Calculated properties

At the DFT-HSE06 level, Si4AsN3O2 [P1] (P1 atomic arrangement with 42% mixed pairs) shows a computed band gap of 4.38 eV.